* Cd3BeTe4 in I-42m, N on Te's site, in the growth that favours it most: r²SCAN+rVV10 with HSE06 band edges formation energy with the Fermi level at midgap 3.53 eV
* InNi4Y in F-43m: DFT-r2SCAN shortest Ni–Ni distance 2.45 Å, distance between the nearest nickel and indium atoms 2.89 Å, distance between the nearest yttrium and nickel atoms 2.90 Å
* Ba3As4(010) surface in Fdd2, top layer BaAs, then BaAs2, from the bulk band edges: r²SCAN+rVV10 electron affinity 2.6 eV
* Rh2O3(II)-type gallium oxide, Zn incorporated on the Ga sublattice (ZnGa), at the chemical potential limit most favorable to the defect: r²SCAN with HSE06 band edges formation energy with the Fermi level at midgap 1.83 eV
* Ba2(BO3)Br in P-3m1, K on Ba's site, site 2d at 1/3 2/3 0.7: r²SCAN with HSE06 band edges (remark: further charges may be stable) zero-phonon line for electron capture in charge state 0 3.83 eV, dFC (electron capture, initial charge state 0) 1.07 eV, mean phonon energy ħω for electron capture at q = 0 76 meV, lower limit of the Huang-Rhys parameter for electron capture at q = 0 14.0, classical electron capture barrier ΔEb (initial charge 0) 1.79 eV, peak emission energy Eem for electron capture at charge 0 (if radiative) 2.76 eV
* Ba2BiInSe5 in Cmc21, Mg on In's site, in the growth that favours it most: r²SCAN+rVV10 with HSE06 band edges (remark: further charges may be stable) formation energy with the Fermi level at midgap -0.01 eV
* MoVC(0001) surface in P3m1, top layer V, then C: DFT-r2SCAN E_vac − EF 4.5 eV
* GaTi3C(021) surface in Cmcm, top layer a half layer of Ti, then Ga and, on the other side, top layer a half layer of Ti, then C: DFT-r2SCAN mean E_surf 2.39 J m⁻², average isotropic surface stress (positive = tensile) 1.7 N/m
* SnBa5Te6 in C2/m, K incorporated on the Ba sublattice (KBa), at (0, 0, 0) on Wyckoff site 2a, growth optimized to form this defect: r²SCAN+rVV10 with HSE06 band edges (remark: further charges may be stable) defect formation energy ΔHD,q (q = -1, EF = EV) 0.99 eV
* indium phosphide, interstitial Mg diffusion, q=+2: DFT-r2SCAN migration barrier for 3D percolation 1.01 eV
* Co3InSnS2 in R-3m, Cl on S's site, in the growth that favours it most: r²SCAN with HSE06 band edges formation energy with the Fermi level at midgap 1.26 eV
* AgSbBr4 in C2/c: r²SCAN+rVV10 formation energy -0.6 eV per atom
* CdBeS2 in I-42d, Cd vacancy, in the growth that favours it most: r²SCAN with HSE06 band edges (remark: further charges may be stable) formation energy with the Fermi level at midgap 1.09 eV
* ZnScInSe3 in Cmcm, (010) surface, ending in half a plane of In over 2 Se, from the bulk band edges: r²SCAN+rVV10 electron affinity 3.1 eV
* BaAs2O6 in C2/c, (110) surface, ending in O over Ba: DFT-r2SCAN surface relaxation Δz of the outer O atoms (relative to the slab center, outward positive) 0.17 Å
* C18H12Lu2O14 in P-1, self-trapped hole: r²SCAN+rVV10 polaron self-trapping energy 1.21 eV, Et − Ev 2.87 eV, lattice distortion energy 1.66 eV, activation energy for hopping 0.70 eV
* CaP4O11(10-1) surface in P21/c, top layer a half layer of O, then a half layer of O and PO: DFT-r2SCAN ESS − EV (filled surface states) 1.16 eV, unoccupied surface-state position below the conduction band edge 1.90 eV, average surface stress (fxx + fyy)/2 (positive in tension) 0.2 N/m
* CdHg2MgTe4 in I-42m, Cd-on-Mg antisite (CdMg), at the chemical potential limit most favorable to the defect: r²SCAN+rVV10 with HSE06 band edges formation energy with the Fermi level at midgap -0.03 eV
* monoclinic lanthanum tantalate, Cl incorporated on the O sublattice (ClO), crystallographic site 4e at (0.45, 0.08, 0.79), synthesis conditions most favoring the defect: r²SCAN with HSE06 band edges (remark: further charges may be stable) formation energy with the Fermi level at midgap 0.35 eV
* In0.622Al0.378As in F-43m, random alloy: DFT-HSE06 calculated band-gap energy (incl. SOC) 1.17 eV, calculated bowing parameter b of the energy gap 0.43 eV
* SrFe3P3O12(010) surface in Imma, top layer a half layer of O, then a half layer of SrPO2, a half layer of O and FeO2: r²SCAN+U μ_loc (topmost Fe atoms) 3.41 Bohr magnetons
* cuprite (cuprous oxide), Na incorporated on the Cu sublattice neighboring Zn incorporated on the Cu sublattice (NaCu–ZnCu): DFT-HSE06 E(+/0) - E_VBM 1.38 eV, E_CBM - E(+/0) 0.65 eV, E(0/-) - E_VBM 1.81 eV, E_CBM - E(0/-) 0.22 eV
* Ba6IrO2 in C2/c, (310) surface, ending in half a plane of Ba over Ba, Ba, Ir, Ir and Ba and, on the other side, ending in Ba over Ba, O, Ba, O, half a plane of Ba and 2 Ba: r²SCAN+rVV10 mean E_surf 0.29 J m⁻², average isotropic surface stress (positive = tensile) 0.1 N/m
* MgPSeS2 in C2/m, F incorporated on the S sublattice (FS): r²SCAN+rVV10 with HSE06 band edges emission FWHM at 300 K for electron capture in charge state 0 0.51 eV